First-principles data

CrMo₈ (space group #139) by HSE12s => average DOS within approximately ±0.2 eV of the Fermi level 0.445 states/eV per atom